DFT results

pair of neutral Ge and Sb atoms in vacuum, energy: CM frame, scattering: classical, potential: repulsive part, state: lowest found | scalar-relativistic PBE0 (remark: not checked against measurements) | diffusion cross section at 100 eV 4.60 Å² | diffusion cross section at 300 eV 2.95 Å² | diffusion cross section at 1000 eV 1.66 Å² | diffusion cross section at 3000 eV 0.866 Å²